Calculated properties

Compound & Symmetry & Theory & Bulk modulus B0 [GPa] \\
\hline
Au8TaZr & Cmmm, #65 & PET-OMAD-S (machine-learned potential) & 161 \\